Calculated properties

## clean RuAl(110) surface, surface Ru atom (bonded to 6 Al and 4 Ru, and to O and Mo of the adsorbate; 0.1 Å below the adsorbate-free surface's top heavy atom) beside reacted MoO2Cl2 (split into Cl2MoO (on Al and Ru) and O (on Al and Ru)), θ = 1.00 nm⁻²
r2SCAN+rVV10 results
remark: other products may be lower
min. Ru-Al bond distance: 2.54 angstrom
max. Ru-Al bond distance: 2.82 angstrom
smallest bonded Ru–Ru distance: 2.81 angstrom
longest Ru–Ru bond length: 2.94 angstrom
Ru–O(ads) bond length: 2.08 angstrom
Ru–Mo(ads) bond length: 2.36 angstrom